| compound | symmetry | theory | result |
|---|---|---|---|
| LaRhIrSnP | P4/nmm | DFT (r2SCAN) | Vzz(Ir) 2.45 ×10²¹ V/m²; iridium electric field gradient (EFG) asymmetry parameter 0.00; size of the Ir NMR quadrupolar coupling CQ 48.4 MHz; max. NQR freq. (Ir) 24.2 MHz |
| Sr2IrO4 | I4/mmm | DFT (r2SCAN) | Vzz(Ir) -10.5 ×10²¹ V/m²; iridium electric field gradient (EFG) asymmetry parameter 0.00 |
| Sr2PtAuAl4 | Amm2 | DFT (r2SCAN) | Vzz(Pt) 16.7 ×10²¹ V/m²; platinum electric field gradient (EFG) asymmetry parameter 0.60; Vzz(Au) 14.3 ×10²¹ V/m²; gold electric field gradient (EFG) asymmetry parameter 0.56; size of the Au NMR quadrupolar coupling CQ 189 MHz; max. NQR freq. (Au) 99.3 MHz |
| Rh2PtBi4 | Fdd2 | DFT (r2SCAN) | Vzz(Rh) 1.97 ×10²¹ V/m²; Vzz(Pt) -11.8 ×10²¹ V/m²; platinum electric field gradient (EFG) asymmetry parameter 0.64 |
| Rb3K2OsO6 | C2/m | DFT (r2SCAN) | Vzz(Os) 19.6 ×10²¹ V/m²; osmium electric field gradient (EFG) asymmetry parameter 0.03 |
| BaAuP | P63/mmc | r2SCAN+rVV10 | Vzz(Au) 56.5 ×10²¹ V/m²; gold electric field gradient (EFG) asymmetry parameter 0.00 |
| PtIn3Ga | C2/m | DFT (r2SCAN) | Vzz(Pt) 6.30 ×10²¹ V/m²; platinum electric field gradient (EFG) asymmetry parameter 0.20 |
| Tl2Hg2ZrI6 | C2/m | r2SCAN+rVV10 | Vzz(Hg) 3.71 ×10²¹ V/m²; mercury electric field gradient (EFG) asymmetry parameter 0.72; size of the Hg NMR quadrupolar coupling CQ 34.7 MHz; max. NQR freq. (Hg) 18.8 MHz |
| BaPtBiSb | Cmcm | r2SCAN+rVV10 | Vzz(Pt) -5.39 ×10²¹ V/m²; platinum electric field gradient (EFG) asymmetry parameter 0.69 |
| CaAuGe2 | Cmcm | DFT (r2SCAN) | Vzz(Au) -13.3 ×10²¹ V/m²; gold electric field gradient (EFG) asymmetry parameter 0.04 |
| BaMgAuSn2 | I-4m2 | DFT (r2SCAN) | Vzz(Au) -4.81 ×10²¹ V/m²; gold electric field gradient (EFG) asymmetry parameter 0.00; size of the Au NMR quadrupolar coupling CQ 63.6 MHz; max. NQR freq. (Au) 31.8 MHz |
| Cs2HgSb4S8 | P-1 | r2SCAN+rVV10 | Vzz(Hg) -29.5 ×10²¹ V/m²; mercury electric field gradient (EFG) asymmetry parameter 0.29; size of the Hg NMR quadrupolar coupling CQ 276 MHz; max. NQR freq. (Hg) 140 MHz |